Calculated properties

Ti5Co6Ni [Immm] was studied in r2SCAN, where its magnetic moment equals 0.46 μ_B/atom.
Within r2SCAN, Sc5CSe4 [I4/m] (remark: metallic, and in good metals electrons carry most of the heat) is found to have a B/G ratio of 1.46, a longitudinal wave speed c_L of 5.60 km/s, a transverse sound velocity of 3.35 km/s, an average speed of sound of 3.71 km/s, a Debye temperature (Θ_D) of 414 K and an amorphous limit of the lattice thermal conductivity of 0.96 W/(m·K).
Sc2Rh5B2P [P4/mbm] was studied in r2SCAN, where its cell volume per atom equals 12.9 Å^3/atom.
Within r2SCAN+rVV10, RbKSrCl4 [I4mm] is found to have a computed E_g^dir of 5.25 eV.